We ran hybrid DFT (HSE06) on tetragonal Rb₂PtO₂ (space group I4/mmm) and found that its calculated bandgap energy is 2.87 eV.
We ran hybrid DFT (HSE06) on triclinic C₁₄H₂₂Cl₄N₄ (space group P1̄) and found that its calculated bandgap energy is 4.02 eV.
We ran hybrid DFT (HSE06) on monoclinic CsBa₂MoF₈ (space group P2/m) and found that its calculated bandgap energy is 4.55 eV.
We ran hybrid DFT (HSE06) on CsK2TlBr4 (space group P2/m) and found that its calculated bandgap energy is 4.61 eV.
When orthorhombic BaTeF₆ (space group Fdd2) is calculated with hybrid DFT (HSE06), the calculated bandgap energy is 7.11 eV.
When CsZnAsTe3 (space group P21/m) is calculated with r2SCAN+rVV10, the calculated bandgap energy is 1.28 eV.
We ran hybrid DFT (HSE06) on monoclinic Ba₂CaF₈ (space group C2/m) and found that its calculated bandgap energy is 0.00 eV.
When La7Co3 (space group P63mc) is calculated with DFT (r2SCAN), the calculated bandgap energy is 0.00 eV.
When Sc4Hf3O12 (space group P-1) is calculated with hybrid DFT (HSE06), the calculated bandgap energy is 6.02 eV.
We ran hybrid DFT (HSE06) on Ca4SnS5 (space group I4/mmm) and found that its calculated bandgap energy is 0.76 eV.
When trigonal W₂MoSe₄S₂ (space group P3m1) is calculated with r2SCAN+rVV10, the calculated bandgap energy is 0.44 eV.
When trigonal SrZrWO₆ (space group P3̄1c) is calculated with DFT (r2SCAN), the calculated bandgap energy is 3.98 eV.
When monoclinic C₂H₅Cl₅GaP₅ (space group P2₁/c) is calculated with r2SCAN+rVV10, the calculated bandgap energy is 3.40 eV.
We ran DFT (r2SCAN) on Mn5Co6Sb (space group Immm) and found that its calculated bandgap energy is 0.00 eV.
When trigonal AcScNpO₆ (space group P3̄1c) is calculated with hybrid DFT (HSE06), the calculated bandgap energy is 3.86 eV.
When monoclinic Mn₄(C₂O₄)(PO₄)₂·2H₂O (space group P2₁/c) is calculated with hybrid DFT (HSE06), the calculated bandgap energy is 3.70 eV.
We ran hybrid DFT (HSE06) on hexagonal Cu₇P₁₂S₉Br₇ (space group P6₃mc) and found that its calculated bandgap energy is 2.53 eV.
When rhombohedral Na₂TlMnCl₆ (space group R3) is calculated with hybrid DFT (HSE06), the calculated bandgap energy is 1.07 eV.
When C7H8CdN4O5S (space group P21) is calculated with hybrid DFT (HSE06), the calculated bandgap energy is 4.88 eV.
When CaAl (space group Pbcm) is calculated with DFT (r2SCAN), the calculated bandgap energy is 0.00 eV.
When tetragonal RaAl₂Sn₂ (space group I4/mmm) is calculated with hybrid DFT (HSE06), the calculated bandgap energy is 0.00 eV.
When hexagonal Ba₅Re₃O₁₅Br (space group P6₃cm) is calculated with hybrid DFT (HSE06), the calculated bandgap energy is 4.04 eV.
We ran hybrid DFT (HSE06) on CaLaPTe (space group R3m) and found that its calculated bandgap energy is 1.35 eV.
We ran DFT (r2SCAN) on tetragonal Pt₂MnAl (space group P4/mmm) and found that its calculated bandgap energy is 0.00 eV.
When orthorhombic YPt₅Ge₂ (space group Immm) is calculated with DFT (r2SCAN), the calculated bandgap energy is 0.00 eV.
When SrZn2(AsO4)2 (space group P21/c) is calculated with hybrid DFT (HSE06), the calculated bandgap energy is 5.08 eV.
We ran hybrid DFT (HSE06) on monoclinic Sr₃HfV₂O₉ (space group C2) and found that its calculated bandgap energy is 2.22 eV.
We ran hybrid DFT (HSE06) on monoclinic Cu₂AuF₈ (space group C2/m) and found that its calculated bandgap energy is 0.58 eV.
We ran hybrid DFT (HSE06) on LaCe2MoN5 (space group I4/mcm) and found that its calculated bandgap energy is 0.95 eV.
We ran hybrid DFT (HSE06) on monoclinic RhPt₆Au (space group C2/m) and found that its calculated bandgap energy is 0.00 eV.
We ran hybrid DFT (HSE06) on triclinic Ho₂Si₂O₇ (space group P1̄) (remark: 4f levels left out) and found that its calculated bandgap energy is 6.48 eV.
We ran DFT (r2SCAN) on monoclinic La₈CoCu₂ (space group C2/m) and found that its calculated bandgap energy is 0.00 eV.